DFT results

crystal	symmetry	functional	result
orthorhombic MgAg14In	Amm2	r²SCAN	cell volume per atom 17.6 Å^3/atom
LiSH	Ama2	r²SCAN	electron DOS effective mass 0.56 m₀; effective density of states in the conduction band at 300 K 1e+19 cm⁻³; energy separation to the next conduction band 0.21 eV; m_h* 1.1 m₀; valence band DOS mass 1.3 m₀; effective density of states at the valence band edge at 300 K 3.7e+19 cm⁻³
tetragonal SrCu2Au4	I4/mmm	r²SCAN	450 nm reflectance 54 %; 550 nm reflectance 58 %; 633 nm reflectance 69 %; 650 nm reflectance 70 %
RbNaTlSb	R3m	r2SCAN+rVV10	splitting of the top two valence bands 0.52 eV